Computed values

## (10-10) Re2C surface in No. 194, thickness t = 9.9 Å
r²SCAN results
density of states within about 0.2 eV of the Fermi level: 0.431 states/eV per atom

## (010) ferroelectric sodium nitrite surface, thickness t = 10.8 Å
PBEsol+D3(BJ) results
ionization energy: 6.3 eV

## RuNiGe4 in No. 166, neutral vacant nickel site, 24-atom supercell, elemental reference states
MACE-MPA-0 (machine-learned potential) results
formation energy: 1.2 eV

## LiCuPb in No. 194
PBE results
density of states within about 0.2 eV of the Fermi level: 0.279 states/eV per atom

## ordered Sn0.125Si0.875C in No. 156, substitutional indium on the silicon site (site 5 of 7), 14.3% In doping
HSE06 results
remark: doubtful: the step to a band edge, which was taken from another method's bands, may not hold here
calculated gap between filled and empty levels: 0.000 eV

## InSbSeTe2 in No. 160, 2D form, number of layers: 3
PET-MAD-S 1.6+D3(BJ) (machine-learned potential) results
cleavage energy: 0.4 J/m²

## LiCd3 in Pm-3m
MACE-MPA-0 (machine-learned potential) results
volume: 21 Å³ per atom

## Zn3In2Te6 in No. 156, substitutional mercury on the indium site (4-fold site), substituted fraction x = 1/6
LDA+U results
remark: doubtful: the moment doesn't fit the electron count, so bands are partly filled on this k-mesh
net spin moment of the cell: 0.557 μB
largest spin moment on one atom: 0.052 μB